First-principles data

r2SCAN gives Fe1 N2 Ti4 (space group Cmcm) a reflectivity at 450 nm of 51 %, a reflectivity at 550 nm of 53 %, a reflectivity at 633 nm of 56 % and a reflectivity at 650 nm of 56 %. r2SCAN gives Rh4 Sn1 Ti1 Zn2 (space group P4/mmm) an elastic constant C11 of 308 GPa, an elastic constant C12 of 112 GPa, an elastic constant C13 of 190 GPa, an elastic constant C33 of 220 GPa, an elastic constant C44 of 103 GPa and an elastic constant C66 of 68.9 GPa. HSE06 gives Fe1 Ni1 Pt1 (space group C2) a computed electronic band gap of 0.0 eV. r2SCAN predicts that P1 Rh2 Si1 Sr1 (space group I4mm) has an E_form of -1.0 eV per atom. r2SCAN gives Ag3Fe(CN)6 (space group P-31m) an E above hull of 436 meV atom⁻¹, a cohesive energy Ec of 5.07 eV per atom and a theoretical density of 3.09 g/cm^3. r2SCAN predicts that Au1 Ga1 Zn3 (space group P2₁) has a 400–700 nm absorption cross section per volume of a sphere in water in the small-particle limit of 7.9 μm²/μm³ and a 700–1350 nm absorption cross section per volume of a sphere in water in the small-particle limit of 2.5 μm²/μm³. r2SCAN predicts that Cu1 Sn2 Y1 (space group P4/nmm) has a Drude plasma frequency of 4.85 eV, an rms electron group velocity at EF of 6.55 ×10⁵ m/s, a λ × ρ0 of 15.0 ×10⁻¹⁶ Ω m², an ωp,min of 2.87 eV, a Drude plasma energy (maximum over directions) of 5.58 eV and an electrical resistivity times electron mean free path (ρ·λ) for transport along the best axis of 11.6 ×10⁻¹⁶ Ω m². r2SCAN predicts that Au1 C2 Ge1 Sc4 (space group P6̄m2) has a Drude plasma frequency of 3.45 eV, an rms electron group velocity at EF of 4.99 ×10⁵ m/s, a λ × ρ0 of 24.1 ×10⁻¹⁶ Ω m², an ωp,min of 0.88 eV, a Drude plasma energy (maximum over directions) of 4.18 eV and an electrical resistivity times electron mean free path (ρ·λ) for transport along the best axis of 16.7 ×10⁻¹⁶ Ω m². r2SCAN predicts that Zr3C2N (space group I4/mmm) has an E_form of -1.4 eV per atom. r2SCAN+rVV10 shifted to the HSE06 gap gives Li3 Sm2 Te6 Y1 (space group C2/m) a static refractive index n(0) of 2.78, an electronic dielectric constant of 7.71, an index of refraction at 589 nm of 3.19, a zero-frequency electronic birefringence Δn(0) of 0.122, an optical anisotropy Δn (589 nm) of 0.242 and an absorption threshold for vertical transitions at α = 1 μm⁻¹ of 2.72 eV. r2SCAN gives C2 Ga1 V4 Zn1 (space group P6̄m2) a lightness in the CIE L*a*b* color space of 77, an a* coordinate in CIELAB color space of -3, a yellowness (b*) of 1 and a C* (CIELAB color) of 3. r2SCAN+rVV10 shifted to the HSE06 gap predicts that C5H4INO (space group Pna21) has an absorption threshold for vertical transitions at α = 1 μm⁻¹ of 4.32 eV, a computed absorption edge offset above Eg of 0.03 eV, an absorption threshold for vertical transitions at α = 10 μm⁻¹ of 4.33 eV, a direct absorption coefficient at 589 nm of 0.00 per μm and a limiting efficiency of a 0.5-micrometre-thick solar cell based on the direct absorption spectrum of 0.0 %. r2SCAN gives Au3 Hf5 (space group P4/mmm) a N(EF) including spin-orbit coupling of 0.57 per eV per atom. r2SCAN predicts that Mg1 Ni2 Y2 (space group Immm) has an Y 4d PDOS per atom integrated over occupied states of 2.3, an yttrium 4d band centre (filled states only, Fermi level at zero) of -1.96 eV, a Ni 3d PDOS per atom integrated over occupied states of 8.9 and a nickel 3d band centre (filled states only, Fermi level at zero) of -1.93 eV. r2SCAN shifted to the HSE06 gap predicts that Be2AmSi2O7 (space group Pmn21) has a RI at 589 nm (along a) of 1.78, a refractive index for 589 nm light polarised parallel to the b-axis of 1.80 and a n (E ∥ c, λ = 589 nm) of 1.80. r2SCAN predicts that Al3 La2 Pt4 (space group Cmce) has a spectral extent of optical hyperbolicity of 0.00 eV and an avg. Im ε_inter for λ from 800 to 2500 nm of 46.